First-principles data

At the PET-OMAD-S+D3(BJ) (machine-learned potential) level, InGaMgO4 in R3m, rhombohedral ((0001) in-plane biaxial strain of -0.8%) shows an E(ε) − E(0) of 1.425 meV per atom and an average of the two in-plane principal stresses (tension taken as positive) of -2.445 GPa. According to SevenNet-0+D3(BJ) (machine-learned potential), HfSn4S4Se6 in P3m1, trigonal ((0001) in-plane biaxial strain of +1%) has an E(ε) − E(0) of 1.698 meV per atom and an average of the two in-plane principal stresses (tension taken as positive) of 1.123 GPa. According to BEEF-vdW, TlSe-type InTe ((100) biaxial strain, ε_∥ = -2.4%, ε_⊥ = 0) has an E(ε) − E(0) of 6.718 meV per atom and an average of the two in-plane principal stresses (tension taken as positive) of -1.344 GPa. According to SevenNet-0 (machine-learned potential), Pb6S2SeTe3 in C2/m, monoclinic ((001) biaxial strain, ε_∥ = +1.5%, ε_⊥ = 0) has an E(ε) − E(0) of 3.882 meV per atom and an average of the two in-plane principal stresses (tension taken as positive) of 1.290 GPa. At the r2SCAN+rVV10 level, Ge2BiSc3Te8 in Pm, monoclinic (+0.5% axial strain in the [010] direction) shows an E(ε) − E(0) of 0.124 meV per atom and a stress along the uniaxial loading direction (positive for tension) of 0.290 GPa. According to PET-OMAD-S (machine-learned potential), rhombohedral Al4C3 ([1-100]–[11-20] shear strain: +3.6%) has an E(ε) − E(0) of 4.176 meV per atom and a tangential stress of 3.276 GPa. At the r2SCAN level, Ir2Rh4Al3Ga3 in Pmmm (+2.4% uniaxial strain along [100], other dimensions held) shows an E(ε) − E(0) of 7.057 meV per atom and a stress along the uniaxial loading direction (positive for tension) of 6.412 GPa. According to Tersoff (force field), 51R-SiC in R3m (+3.6% uniaxial strain along [0001], other dimensions held) has an E(ε) − E(0) of 21.81 meV per atom and a stress along the uniaxial loading direction (positive for tension) of 18.68 GPa.